First-principles data

HSE run on O_i in low-density a-InGaZnO4 (ρ = 5.24 g/cm³), site with a peroxide configuration at q = 0, O–Ga = 1.93 Å and O–In = 2.28 Å on one O, O–Zn = 1.96 Å and O–In = 2.22 Å on the other (remark: a learned potential made the glass; not checked against measurements, and a related check on crystals missed; a single hole may be bound too weakly; one site in one model; a lower form of another sort isn't counted) finished: effective correlation energy U = -0.66 eV
HISS run on O vacancy near the interface of SiO2 on the (0001) and (000-1) faces of 4H-SiC, amorphous SiO2 on 4H-SiC(000-1) (C face), interface no. 2, 5.3 Å from the interface into the SiO2, site with 2 Si nearest neighbours (remark: one site in one model; the same calculation in HSE06 missed its lab check) finished: U_eff = E(q+1) + E(q−1) − 2E(q) at q = +1 = -1.15 eV